Computed values

## α-cristobalite SiO2(101) slab bearing 4.9 single silanols (≡Si-OH) per square nanometer of surface, band of the O-H stretch of weakly hydrogen-bonded OH bonded to Si (the lower in wavenumber of 2 such; 4 modes per cell) at the reacting site before the step O-H* + RuCpEt(CO)2 → O-Ru(C5H5)(CO)2* + C2H6, slab model with a cell area of 1.6 nm²
rev-vdW-DF2 results
remark: not checked against measurements
infrared intensity per cell for polarization perpendicular to the surface: 66 km/mol